Calculated properties

Calculations on a Si₂Ge≡Ge• centre near the SiO<sub>2</sub>/relaxed Si<sub>0.5</sub>Ge<sub>0.5</sub>(001) interface (0.9 Å into the Si0.5Ge0.5 from interface 1, total charge 0, reaction: Ge-H + H′2 → Ge-H′ + HH′) with RPBE (remark: one path at one site in one model; the same calculation in HSE06 missed its lab check) yield an E<sub>rel</sub> of the initial state (ref. charge-neutral passivated site alone and free H<sub>2</sub>) of 0.20 eV and a product-state energy referenced to the isolated neutral passivated defect and gaseous H<sub>2</sub> of 0.20 eV.

Calculations on a near-interface Ge dangling-bond defect backed by one Ge and two O in GeO<sub>2</sub> on Ge(001) (model 2) (1.1 Å into the amorphous GeO2 from interface 1, total charge 0, reaction: Ge-H + H′2 → Ge-H′ + HH′) with DFT (r2SCAN) (remark: one path at one site in one model; not checked against measurements) yield an E<sub>rel</sub> of the initial state (ref. charge-neutral passivated site alone and free H<sub>2</sub>) of 0.05 eV, a transition state (TS) energy with the non-interacting neutral passivated defect and H<sub>2</sub> gas molecule as the reference of 2.78 eV and a product-state energy referenced to the isolated neutral passivated defect and gaseous H<sub>2</sub> of 0.53 eV.